Calculated properties

1. adsorbed SF6 on alpha-quartz SiO2(0001), 9.7 geminal SiOH/nm², molecular adsorption, coverage 0.70 nm⁻²: r2SCAN+rVV10 (remark: this method missed its lab check) adsorption energy (negative if bound) -0.29 eV
2. HfCl4 on clean Si(111)-(2×2) with adatoms and rest atoms, molecular adsorption, coverage 0.65 nm⁻²: r2SCAN+rVV10 (remark: this method missed its lab check; partly dissociated, with a bond stretched by over 18%; at best metastable, as a reacted form is lower in r2SCAN+rVV10) adsorption energy (negative if bound) -1.22 eV
3. TiBr4 adsorbed on amorphous Al2O3 with 7.2 OH per nm², coverage 0.90 per nm², intact: HSE06-D3//r2SCAN+rVV10 (remark: not checked against measurements; partly dissociated, with a bond stretched by over 18%; one small patch, and a learned potential made the glass; the surface is metastable, as it has a lower form; a bond of the surface opens) adsorption energy (negative if bound) -1.99 eV
4. TiF4 adsorbed on hydroxylated monoclinic HfO2(-111), with 2.3 terminal OH and 2.3 bridging OH per nm², coverage 0.76 per nm², intact: ωB97M-V//r2SCAN+rVV10 (remark: not checked against measurements; distant slab atoms move, so it may depend on the cell's size) adsorption energy (negative if bound) -2.96 eV